Calculated properties

Crystal; Space group; Theory; Result
ErCoC; #131; DFT (r2SCAN); density of states at the Fermi level 0.27 per eV per atom
CsScAmSe₅; #63; r2SCAN+rVV10; "Sc 3d projected DOS at the Fermi level (states/eV per Sc atom) 0.080; Am 6d projected DOS at the Fermi level (states/eV per Am atom) 0.095; Am 5f projected DOS at the Fermi level (states/eV per Am atom) 1.21; Se 4p projected DOS at the Fermi level (states/eV per Se atom) 0.24"
Bi₃SbTe₂; #15; r2SCAN+rVV10; maximum ρλ over the transport axes 14.3 ×10⁻¹⁶ Ω m²
PuTa₄O₁₂; #139; DFT (r2SCAN); "E_hull 54 meV/atom; cohesive energy per atom 7.19 eV/atom; ρ 8.30 g/cm^3; formation energy with SOC -3.127 eV/atom"
HfTiZn₂; #123; DFT (r2SCAN); "spectral width of the indefinite-permittivity range 0.00 eV; interband ε2 averaged over 800–2500 nm 34"
Tl₃NbBr₂F₆; #164; DFT (r2SCAN); "E_hull 21 meV/atom; cohesive energy per atom 4.09 eV/atom; ρ 5.97 g/cm^3; formation energy with SOC -2.326 eV/atom"
SrPd₄Bi₂; #136; DFT (r2SCAN); "intensity reflection coefficient at 450 nm 49 %; intensity reflection coefficient at 550 nm 56 %; intensity reflection coefficient at 633 nm 62 %; intensity reflection coefficient at 650 nm 63 %"
Cs₂CdZn₂O₄; #12; hybrid DFT (HSE06); calculated bandgap energy 2.80 eV
LaCuO₃; #14; DFT (r2SCAN); electron effective mass 11.00 m_0
GeNb₂O₆; #146; DFT (r2SCAN); bulk elastic modulus 65 GPa
C₂₆H₂₀N₄O₁₈Tb₂; #2; r2SCAN+rVV10; "stiffness matrix element C45 0.4 GPa; stiffness matrix element C46 -7.0 GPa; stiffness matrix element C56 0.7 GPa"
Ca₃Ge₃V₂O₁₂; #2; r2SCAN+U; "mean Bader atomic volume of calcium 11.2 Å^3; mean Bader atomic volume of germanium 7.9 Å^3; mean Bader atomic volume of vanadium 7.9 Å^3; mean Bader atomic volume of oxygen 13.5 Å^3"
Sc₃Hf₄Zr₂; #2; DFT (r2SCAN); E_form 0.03 eV/atom
BaMg₃; #63; DFT (r2SCAN); "main component Vzz of the EFG tensor at Ba -5.35 ×10²¹ V/m²; EFG asymmetry parameter η at the Ba site 0.22; unsigned quadrupole coupling constant (QCC) of Ba 30.5 MHz; highest Ba NQR frequency 15.4 MHz"
GdCo₂SiC; #63; DFT (r2SCAN); maximum ρλ over the transport axes 40.9 ×10⁻¹⁶ Ω m²
Rb₃AgHg₂F₉; #164; DFT (r2SCAN); density of states at the Fermi energy including spin-orbit interaction 0.13 per eV per atom